Computed values

Ti3W4C7 [P6_3/mmc] by DFT-r2SCAN => smallest principal plasma frequency 0.35 eV, maximum plasma frequency over all directions 2.56 eV, plasma energy along the a direction 2.56 eV, ωp (E ∥ b) 2.56 eV, intraband plasma frequency for c-axis polarisation 0.35 eV, root-mean-square Fermi speed ⟨v_F²⟩^(1/2) 5.48 10⁵ m/s
Pt4Si7 [R-3m] by DFT-r2SCAN => smallest principal plasma frequency 2.52 eV, maximum plasma frequency over all directions 4.72 eV, plasma energy along the a direction 4.72 eV, ωp (E ∥ b) 4.72 eV, intraband plasma frequency for c-axis polarisation 2.52 eV, root-mean-square Fermi speed ⟨v_F²⟩^(1/2) 7.17 10⁵ m/s